Computed values

N on O's site in amorphous In-Ga-Zn oxide (In:Ga:Zn = 2:2:1), at an O site originally bonded to Ga at 1.83 Å, Ga at 1.87 Å, In at 2.19 Å by DD-PBE0 (remark: a learned potential made the glass; not checked against measurements, and a related check on crystals missed; a single hole may be bound too weakly; one site in one model) → donor ionization energy (+1/0) 1.35 eV, (0/-1) CTL below the CBM 1.13 eV, (+1/0) CTL above the VBM 2.22 eV, acceptor ionization energy (0/-1) 2.44 eV
O-site Cl in amorphous In-Ga mixed oxide ([In]:[Ga] = 2:1), at an O site with original Ga–O bonds of 1.87 and 1.89 Å and In–O bonds of 2.41 and 2.47 Å by r²SCAN (remark: a learned potential made the glass; not checked against measurements; one site in one model; in a larger cell the conduction band may take its electrons) → (+1/-1) CTL below the CBM -0.84 eV
H at an interstitial site in amorphous In-Ga-Zn oxide (In:Ga:Zn = 1:4:1 at. ratio), 174-atom supercell, sample 5 by HISS (remark: a learned potential made the glass; not checked against measurements) → (+1/-1) CTL below the CBM (minimum-energy site for each charge, hydridic H only at -1) -0.34 eV, trap depth below E_C of the (+1/-1) level, with the energetically preferred site taken for each charge -0.24 eV
N_O in amorphous In-Ga-Zn-O (In:Ga:Zn = 2:3:1), at an O site with original Ga–O bonds of 1.94 and 2.06 Å and In–O bonds of 2.23 and 2.37 Å by HSE06 (relaxed in HSE06) (remark: a learned potential made the glass; not checked against measurements, and a related check on crystals missed; one site in one model) → donor ionization energy (+1/0) 0.27 eV, (0/-1) CTL below the CBM 1.36 eV, (+1/-1) CTL above the VBM 1.77 eV, (+1/0) CTL above the VBM 2.31 eV, acceptor ionization energy (0/-1) 1.23 eV